First-principles data

Calculations on the point defect Li_Zn in Zn4SnSiO8 [I-4, No. 82] (substituted fraction x = 1/8) with r²SCAN+D3(BJ)-ATM yield a net spin moment of the cell of 0.999 μB and a largest spin moment on one atom of 0.103 μB. With PET-OMat-S (machine-learned potential), we obtain for CoNiGeSi [Pmc21, No. 26] a bulk modulus of 161 GPa. Calculations on HgMgS2 [P3m1, No. 156] with PBEsol+D3 yield a theoretical widest gap near the Fermi level of 0.983 eV and a theoretical gap between filled and empty levels of 0.983 eV. With DFT-PBE, we obtain for SnPb2SiGe4 [Amm2, No. 38] a lattice constant a of 4.343 Å, a lattice constant b of 8.692 Å and a lattice constant c of 12.47 Å.